Computed values

monoclinic hafnia (P2$_1$/c), nearest-neighbor $\mathrm{H_{i}}$–$\mathrm{Ta_{Hf}}$ pair, charge -1, spin 1/2, about C1 symmetry, nucleus: Hf with 7 O at 2.06 to 2.23 Å, 3.95 Å from the atom with the most spin
functional: r2SCAN on HSE06 geometries
remark: hardly checked against measurements for such a metal; the isotropic part lacks core polarization
isotropic hyperfine coupling constant of ¹⁷⁷Hf: 7.05 MHz
¹⁷⁷Hf anisotropic hyperfine parameter b (A∥ = a + 2b): 0.41 MHz